Be2Hf (space group P6/mmm), (11-20) surface, 15.1 Å film by DFT (r2SCAN) → work function 4.27 eV
orthorhombic Sc2SbBi (space group #57), (0 1 0) face, 7.2 Å thin film by DFT (PBEsol) → work function 4.63 eV
hexagonal InSn (space group #187), (11-20) face, 4.9 Å thin film by DFT-LDA (remark: doubtful: the cells may differ in a second way, such as a distortion that only some of them made, so their differences needn't come from the stated change) → work function 4.04 eV
trigonal Ti2NbAl3 (space group #164), (11-20) face, 6.8 Å thin film by DFT (r2SCAN) → work function 4.38 eV
tetragonal Au5Cu4Ge (space group #123), (1 1 0) face, 6.6 Å thin film by BEEF-vdW → work function 5.09 eV
hexagonal Ba3Sr (space group #187), (11-20) face, 4.3 Å thin film by HSEsol → work function 2.38 eV
tetragonal Hf4TiZn5 (space group #123), (1 0 1) face, 12.6 Å thin film by DFT-LDA → work function 3.58 eV
monoclinic PtSn2 (space group #14), (0 1 0) face, 9.9 Å thin film by DFT (r2SCAN) → work function 4.28 eV
hexagonal Al5Si (space group #189), (10-10) face, 8.4 Å thin film by DFT (PBEsol) → work function 4.20 eV
BaIr8P4 (space group I4/m), (110) surface, 7.3 Å film by DFT (PBEsol) → work function 5.32 eV
Hf2Pt2GaBi (space group I-42d), (110) surface, 6.7 Å film by DFT (r2SCAN) → work function 4.18 eV
ZrRhCuIn (space group F-43m), (110) surface, 11.3 Å film by DFT (r2SCAN) → work function 4.04 eV